Relaxed structures from a DFT study of the aqueous oxidation of the Si-B bond of SiH2(OH)-BH3⁻ (a cluster model of boron-doped silicon) by peracetic acid with HF; 3 further explicit waters, its parts already together, one-step oxidation

They can include metastable forms and fragments. Learned potentials proposed many of the starting structures.

The reactants' complex (1 B, 2 C, 1 F, 17 H, 7 O and 1 Si atoms, charge -1, singlet), relaxed in B3LYP-D4 in a continuum of water:
29
pbc="F F F"
O -1.139 0.738 1.061
Si -0.898 -0.085 2.581
B 0.982 -0.337 3.174
O 0.331 -1.722 -0.219
O -0.185 -2.131 -1.49
C -1.302 -1.471 -1.849
C -1.819 -1.963 -3.164
O -1.806 -0.585 -1.183
F -0.064 2.701 0.353
O 2.437 1.761 1.077
O 0.318 1.832 -2.23
O 2.054 0.022 -1.032
H -1.285 0.169 0.26
H -1.709 -1.325 2.359
H -1.754 0.748 3.487
H 1.624 -0.983 2.344
H 0.913 -0.957 4.242
H 1.509 0.761 3.39
H 1.615 2.243 0.845
H -1.796 -1.122 -3.875
H -2.867 -2.269 -3.032
H -1.226 -2.799 -3.555
H 1.042 -1.038 -0.501
H 2.185 1.253 1.875
H -0.578 1.772 0.711
H 0.132 2.237 -1.355
H -0.494 1.348 -2.449
H 2.295 0.583 -0.253
H 1.484 0.62 -1.572

The products' complex (1 B, 2 C, 1 F, 17 H, 7 O and 1 Si atoms, charge -1, singlet), relaxed in B3LYP-D4 in a continuum of water:
29
pbc="F F F"
O -0.379 3.675 0.083
Si -0.604 2.831 -1.306
B -0.298 -2.053 -1.493
O 0.256 1.419 -1.316
O -0.817 -0.916 -0.581
C -1.617 -1.046 0.448
C -2.121 -2.42 0.787
O -1.94 -0.051 1.108
F 2.021 1.43 2.414
O 2.674 -1.775 -0.066
O 2.501 0.906 0.143
O -0.626 2.111 2.235
H -0.5 3.161 0.933
H -2.035 2.493 -1.505
H -0.088 3.686 -2.394
H -1.244 -2.641 -2.013
H 0.357 -2.85 -0.811
H 0.408 -1.501 -2.33
H -0.203 0.583 -1.033
H -1.269 -3.088 0.986
H -2.779 -2.377 1.663
H -2.661 -2.842 -0.074
H 2.582 -0.083 0.044
H 2.236 1.19 1.405
H 3.345 -2.056 -0.708
H 1.722 1.162 -0.412
H 1.827 -2.113 -0.429
H -1.056 1.321 1.837
H 0.306 1.843 2.385

An intermediate (1 B, 2 C, 1 F, 17 H, 7 O and 1 Si atoms, charge -1, singlet), relaxed in B3LYP-D4 in a continuum of water:
29
pbc="F F F"
O -0.454 -1.836 0.274
Si 1.222 -2.106 0.332
B 2.81 -0.653 1.078
O -1.746 -0.489 2.053
O -2.573 0.262 1.153
C -2.069 1.471 0.797
C -0.748 1.894 1.344
O -2.765 2.113 0.032
F 1.466 -1.292 -1.183
O 1.247 1.386 -1.701
O -1.716 -1.163 -2.042
O -1.359 1.51 -2.544
H -0.857 -1.569 -0.592
H 1.589 -3.419 -0.282
H 1.185 -2.516 1.776
H 3.416 0.141 0.38
H 3.094 -0.709 2.26
H 3.013 -1.79 0.588
H 1.594 -0.387 1.001
H 0.03 1.183 1.03
H -0.516 2.897 0.968
H -0.772 1.889 2.443
H -1.22 -1.07 1.397
H 1.355 0.436 -1.481
H 1.373 1.846 -0.857
H -2.665 -1.313 -1.911
H -1.636 -0.196 -2.246
H -1.876 1.933 -1.838
H -0.422 1.548 -2.227
